formula & system & functional & remark & segregation energy from a substitutional site in bulk CoSi2 (negative if bound) (most stable site) [eV] \\
\hline
B substituting for Si at the Σ3 (112)[1-10] symmetric tilt grain boundary in fluorite CoSi2 & one solute atom per 1.04 nm² & GGA-PBEsol & not checked against measurements & -0.92 \\